Simulation summary

crystal; space group; functional; atomic volume [Å3/atom]
PbCd5Se6; C2/m; r2SCAN meta-GGA; 24.0